Simulation summary

When the band of the rock of CH3 bonded to Si (mixed with the motion of the slab's own bonds; 4 modes per cell) at the reacting site before the step O-H* + SiMe3(NMe2) → O-SiMe3* + HNMe2 on α-cristobalite SiO2(101) with 2.4 OSiMe3 and 2.4 OH per nm² (1.6 nm² cell) is calculated with DFT-PBEsol (remark: not checked against measurements; one of several forms of this termination; less sure, as it couples to atoms that were held), the IR band intensity per simulation cell (electric field along the surface normal) is 61 km/mol.